Computed values

GaSc$_{4}$As$_{5}$ (space group Imm2); HSE (remark: doubtful: it includes the strain energy of another functional's geometry); enthalpy of formation: -0.93 eV/atom